Hf2CoSi2 [C2/m], Ge substituting for Si (next to 3 Co, 5 Hf and 1 Si), 1 in 12
functional: DFT-PBEsol
density of states N(E) averaged over approximately E_F ± 0.4 eV: 0.598 states/eV per atom